Calculated properties

crystal	system	theory	remark	isotropic ¹H HFCC [MHz]	smallest-magnitude principal value of the ¹H hyperfine tensor [MHz]	¹H A-tensor principal value (middle by absolute value) [MHz]	¹H A-tensor principal value (largest by absolute value) [MHz]
reduced-density amorphous InGaZnO$_{4}$ (ρ = 4.75 g cm⁻³)	H atom (nearest O at 0.973 and 2.36 Å; its O has Ga at 2.07 Å (which has 5 O), Zn at 2.15 Å (4 O), In at 2.32 Å (5 O)) at interstitial H (charge 0; as a hydroxyl; nearest metals Ga at 2.4 Å, Zn at 2.6 Å, In at 2.7 Å, Ga at 3.2 Å and Zn at 3.2 Å)	r2SCAN	not checked against measurements; a learned potential made the glass; it may ionize in a larger cell	0.1	-0.8	-1.1	2.3